gaseous TaO(OMe), name: methoxooxotantalum; ωB97M-V//ωB97X-D3(BJ) (remark: spin-contaminated); Ta 6s share of the orbital emptied by vertical ionization: 60 %; Ta 5d share of the orbital emptied by vertical ionization: 31 %; share of the orbital emptied by vertical ionization that lies outside the free atoms' occupied shells: 6 %; root-mean-square radius of the orbital emptied by vertical ionization: 1.7 Å
the reaction CHC(CH)N* → CHCCH* + N* on Si-terminated CoSi2(111); optB88-vdW//rev-vdW-DF2 (remark: the same calculation in rev-vdW-DF2 missed its lab check; the surface itself rearranges; a much lower path may exist); activation barrier from the adsorbed reactant: 1.62 eV
gaseous CrO2(SiH2Cl)Cl; ωB97X-D3(BJ) (remark: a species has a lower, rearranged form); dipole moment: 1.57 D
Ge(111), with one H on each top Ge atom, reaction Ge-H* + MoO2Cl2 → Ge-MoO2Cl* + HCl (ligand exchange on a hydrogen-ended surface), periodic surface cell, 1.25 nm²; transition-state theory on rev-vdW-DF2//r²SCAN+rVV10 (remark: not checked against measurements); log10 of the rate of crossing the barrier in s⁻¹ (from the gas at 1 Torr, per free site, 100 °C): -10.5; log10 of the rate of crossing the barrier in s⁻¹ (from the gas at 1 Torr, per free site, 200 °C): -8.0; log10 of the rate of crossing the barrier in s⁻¹ (from the gas at 1 Torr, per free site, 300 °C): -6.4; log10 of the rate of crossing the barrier in s⁻¹ (from the gas at 1 Torr, per free site, 400 °C): -5.2; log10 of the rate constant of crossing the barrier in s⁻¹ (from the adsorbed state, 100 °C): -1.9; log10 of the rate constant of crossing the barrier in s⁻¹ (from the adsorbed state, 200 °C): 1.2
amorphous InGaZnO4 quenched at 270 K/ps, In atom (neighbours O at 2.03, 2.13, 2.14, 2.14 and 2.59 Å; nearest metal In at 3.15 Å; 5.29 Å from the defect) at an O vacancy holding one H (charge 0; as H on metal; the missing O was bonded to 2 In, 1 Ga and 1 Zn; nearest metals Ga at 1.8 Å, Zn at 1.8 Å, In at 2.3 Å, In at 3.5 Å and In at 3.6 Å); HSE06 on r²SCAN geometries (remark: not checked against measurements; a learned potential made the glass; this method's Ga and In couplings were 30 to 70% too small in two measured radicals; the isotropic part lacks core polarization; this form is never the stable one in HSE06); isotropic ¹¹⁵In hyperfine coupling: 301 MHz; principal ¹¹⁵In hyperfine value (smallest in size): 280 MHz; principal ¹¹⁵In hyperfine value (middle in size): 284 MHz; principal ¹¹⁵In hyperfine value (largest in size): 339 MHz
hydroxylated monoclinic ZrO2(-111), with 4.5 bridging OH per nm², reaction [C6H5N]H* + HfCl4 → [C6H5N]HfCl3* + HCl at a full inhibitor layer of aniline (bound by aniline + OH* → C6H6N* + H2O; 2.3 per nm²), 1.33 nm² cell, gas at 10 Pa; transition-state theory on optB88-vdW//r²SCAN+rVV10 (remark: not checked against measurements; a higher saddle may lie on the way; from a constrained structure, not a true saddle; the true top may be higher; with estimated vibrations); log10 of the rate constant of the reaction from the adsorbed state in s⁻¹ (250 °C): 2.5
a 4-atom Bi cluster on monolayer h-BN, lowest form found, unreacted with the surface; r²SCAN+rVV10 (remark: this method missed its lab check); binding energy per atom against isolated adatoms (positive if bound): 1.91 eV; energy to detach one atom as an isolated adatom: 3.29 eV; binding energy per atom against free atoms (positive if bound): 2.09 eV; energy to split into adsorbed clusters of 2 and 2 atoms: 3.19 eV
amorphous In-Ga-Zn oxide (In:Ga:Zn = 2:1:1), Zn atom (bonded to 4 O and 1 H; to 4 O without the defect; 1.87 Å from the defect) at interstitial H (charge -1; as H on metal; nearest metals In at 1.8 Å, Zn at 1.9 Å, Zn at 1.9 Å, Zn at 2.3 Å and Ga at 3.2 Å); DFT (r2SCAN) (remark: such values missed their lab check; a learned potential made the glass; usually not the lowest form at this charge); quadrupole coupling C_Q of ⁶⁷Zn: 20.9 MHz; field-gradient asymmetry η: 0.47
gaseous SiMe2(NCO), name: (isocyanato)dimethylsilicon; ωB97X-D3(BJ); zero-point energy: 2.391 eV
H-terminated Si(110) (one H per surface Si atom), etch step (*Si)(*SiH)SiF2 + HF(g) + H2O(g) → (*Si)SiF3 + *SiH2 + H2O(g) (HF breaking the Si-Si chain bond, with H2O as the proton's relay; once the site has reacted with 1 HF), supercell cross-section 1.25 nm²; HSE06-D3(BJ)//r²SCAN+rVV10 (remark: not checked against measurements); co-adsorption energy of both molecules before reaction (negative if bound): -0.76 eV; reaction energy (from the separated reactants to the separated products): -0.55 eV; reaction energy (from the separated reactants to the separated products, at the best site found): -0.70 eV; reaction energy (from the separated reactants to the adsorbed products, before desorption): -0.78 eV; desorption energy of the gaseous product: 0.23 eV
the reaction CH3NH2* → CH2NH2* + H* on Rh(111); rev-vdW-DF2; C-H distance in the transition state (breaking bond): 1.48 Å; magnitude of the transition state's imaginary frequency (rigid slab): 938 cm-1; net Bader charge on the adsorbate in the transition state: 0.14 e; zero-point correction to the forward barrier: -0.17 eV
gas-phase ion-pair formation e⁻ + V(O)Me3 → V(O)Me2⁻ + CH3⁺ + e⁻; ωB97M-V//ωB97X-D3(BJ) (remark: not checked against measurements; unsure, as CCSD(T) disagrees); thermochemical threshold energy at 0 K: 10.40 eV
cubic GaAs, pair made of the H interstitial and a vacant Ga site, charge -1, spin 1/2, about Cs symmetry, nucleus: As with 4 Ga at 2.45 to 2.47 Å, 4.15 Å from the atom with the most spin, mean of 2 alike; PBEsol on HSE06 geometries (remark: probably depends on the cell's size; the isotropic part lacks core polarization; in a test radical the isotropic part was over 25% off the all-electron value); isotropic ⁷⁵As hyperfine coupling a: 5.96 MHz; axial ⁷⁵As hyperfine coupling b (A∥ = a + 2b): 8.43 MHz
reaction Ru(Me-amd)2(CO)2(g) + SiH3N(CH3)2(g) → RuSi(s) + 2 CH3NCCH2(g) + CH3NCH2(g) + 2 HCN(g) + 2 CO(g) + 5 H2(g), Me-amd: N,N'-dimethylacetamidinate; r²SCAN+rVV10//rev-vdW-DF2 (remark: this method missed its lab check, putting depositions too far uphill); electronic reaction energy: 9.91 eV; reaction free energy with each gas at 1 bar (200 °C): 1.90 eV; reaction free energy with each gas at 1 bar (300 °C): 0.51 eV; reaction free energy with each gas at 1 bar (400 °C): -0.89 eV
Re2Al (space group I4/mmm, no. 139), off-center substitutional C at the Re site; DFT-PBEsol (remark: not checked against measurements); formation energy relative to that of C's most stable site (extreme Re-rich limit, where a native defect costs no energy): 1.71 eV; formation energy relative to that of C's most stable site (extreme Al-rich limit, where a native defect costs no energy): 0.79 eV; formation energy relative to that of C's most stable site (chemical potentials midway between their two extremes): 1.25 eV
surface reaction Ru(CH2CHCHCH2)(ads) + O(ads) → Ru(CH2CHCHCH)(ads) + OH(ads) on Ru(0001); RPBE//rev-vdW-DF2 (remark: this method puts whole depositions too far uphill); reaction energy (each species adsorbed separately): 0.55 eV
180° domain wall on (100) in polar orthorhombic (Pca21) HfO2, wall preserving the tetragonal pattern and polar-layer alignment, Δa/a = 0% and Δb/b = +1.5% at right angles to the polar axis; LDA on r²SCAN+rVV10 geometries (remark: not checked against measurements); wall energy: 236.5 mJ/m²; barrier for the whole wall to move one step (with oxygen staying in its cation tetrahedron): 125.7 mJ/m²
tetragonal PbTiO3 (space group P4mm, no. 99), substitutional Mo impurity at the Pb site; DFT (r2SCAN); Bader charge of the Mo atom (defect charge +4): 2.80 e; Bader charge of the Mo atom (defect charge +3): 2.47 e; Bader charge of the Mo atom (defect charge +2): 2.27 e
e + Mo(CO)2(NH3) → CO + Mo(CO)(NH3)+ + 2e (dissociative ionization, gas phase); r²SCAN-D4//ωB97X-D3(BJ) (remark: not checked against measurements; a ground state's spin is unsure); thermochemical threshold energy at 0 K: 7.69 eV
SiO2(101) (α-cristobalite, single SiOH: 4.9 nm⁻²), O atom (in C4H10AlO4; bonded to H and O) of the adsorbed product of the step O-AlMe(OiPr)* + O3 → O-AlMe(OCMe2-OOOH)* (earlier: AlMe2(OiPr) monomer binds at O-H and loses Me as CH4), θ = 0.61 nm⁻²; r²SCAN+rVV10 (remark: the product may have lower forms); bond length O-H: 0.97 Å; bond length O-O: 1.42 Å; height above the adsorbate-free surface's top heavy atom: 1.5 Å
3C-SiC (space group F-43m, no. 216), Zn interstitial, charge state +2; DFT (r2SCAN); on-site force constant of Zn (in any direction): 21.0 eV/Å²
wurtzite GaN (space group P63mc), As on N's site next to interstitial F, charge -1, atom: F with 3 Ga at 1.87 to 2.00 Å and 4 N at 2.27 to 2.40 Å, part of the defect; PBEsol ΔSCF on r²SCAN geometries (remark: such values missed their lab check, which had only other elements); core-level F 1s binding-energy shift (relative to F on N's site at charge +2): -2.96 eV
N on O's site in amorphous In-Ga-Zn oxide (In:Ga:Zn = 4:2:3), Fermi level at the conduction band minimum, against ½N2 and ½O2; HISS (remark: a learned potential made the glass; not checked against measurements, and a related check on crystals missed); standard deviation over sites of the formation energy (charge +1): 0.33 eV; standard deviation over sites of the formation energy (charge -1): 0.37 eV
β-Ga2O3, substitutional As impurity at the O site, 3-fold O site (2 tetrahedral Ga neighbors), q = +1, without phonon–carrier scattering, n_def = 1e20 cm⁻³, cell with b < c < a; PBEsol (partly with r²SCAN force constants) + T-matrix and Boltzmann transport (remark: the same calculation in r2SCAN missed its lab check on dopants that give free carriers; the defect's scattering is probably a little low); lattice thermal conductivity at 300 K (along a): 9.90 W/(m K); lattice thermal conductivity at 300 K (along b): 15.5 W/(m K); lattice thermal conductivity at 300 K (perpendicular to a and b): 12.8 W/(m K)
F/HfN(100) adlayer system with atomic F on the mixed Hf/N termination, cell cross-section 1.03 nm^2; r²SCAN+rVV10//rev-vdW-DF2 (remark: not checked against measurements; the surface itself rearranges; the program warned about an electronic state); mean formation energy per adsorbate (13.6 per nm², against F2(g)): -4.97 eV; mean formation energy per adsorbate (15.6 per nm², against F2(g)): -4.89 eV
reaction Ta(N(CH3)2)4N* → Ta(N(CH3)2)3N* + N(CH3)2* on N-terminated ε-TaN(10-11); r²SCAN+rVV10//rev-vdW-DF2 (remark: this method puts whole depositions too far uphill); reaction energy (each species adsorbed separately): -1.77 eV
gas-phase dissociative ionization e⁻ + YMe3 → YMe2 + CH3⁺ + 2 e⁻; r²SCAN-D4//ωB97X-D3(BJ) (remark: not checked against measurements); thermochemical threshold energy at 0 K: 12.72 eV
bare molybdenum(110) versus amorphous SiO2, OH coverage 4.1 nm⁻², initial uptake of MoCl5 after the inhibitor N,N-dimethylaniline (100 Pa; a full layer wherever it stays), at 10 Pa precursor; transition-state theory on rev-vdW-DF2//r²SCAN+rVV10 (no better than guessing on published processes) (remark: this method missed its lab check on sticking probabilities; first steps on ideal surfaces, not a film's selectivity; one patch of a glass that a learned potential made; the limits are for a further step that takes 1 s or no time; the slab has a lower form; this approach missed its lab check on selectivity; uptake on Mo(110) may be too high; uptake on SiO2 may be too low); lower limit of log10 of the uptake rate on Mo(110) over that on SiO2 (400 °C): 0.8; lower limit of log10 of the uptake rate on Mo(110) over that on SiO2 (550 °C): -1.9; upper limit of log10 of the uptake rate on Mo(110) over that on SiO2 (400 °C): 2.5; upper limit of log10 of the uptake rate on Mo(110) over that on SiO2 (550 °C): 2.8
reaction LuF2(g) → LuF(g) + F(g); PBE0-D3(BJ)//ωB97X-D3(BJ) (remark: not checked against measurements); bond dissociation energy at 0 K: 5.80 eV
RhSi (space group Pnma), Co on Rh's site; DFT (r2SCAN) (remark: not checked against measurements; it's magnetic in only some functionals); formation energy relative to that of Co's most stable site (extreme Rh-rich limit, where a native defect costs no energy): 1.65 eV; formation energy relative to that of Co's most stable site (extreme Si-rich limit, where a native defect costs no energy): 0.00 eV; formation energy relative to that of Co's most stable site (chemical potentials midway between their two extremes): 0.00 eV
Cs (space group Fm-3m), r2SCAN structure; DFT-PBEsol; ballistic conductance per area (across the (001) plane): 0.227 ×10¹⁵ S/m²; ballistic conductance per area (across the (110) plane): 0.241 ×10¹⁵ S/m²; ballistic conductance per area (across the (111) plane): 0.235 ×10¹⁵ S/m²
ZrO2:Ca (Pca2₁, 3.12% cation-site substitution, 1.56% of O sites vacant for charge balance), (001) film, 0% biaxial strain, Zr31CaO63 SQS cell, homogeneous polarization switching with polar and spacer layers interchanged; DFT (r2SCAN) (remark: not checked against measurements); switching barrier: 40.2 meV per formula unit; energy of the reversed state relative to the start, with the dopants left in place: 17.3 meV per formula unit; spontaneous polarization (half the charge switched along c): 47.2 μC/cm²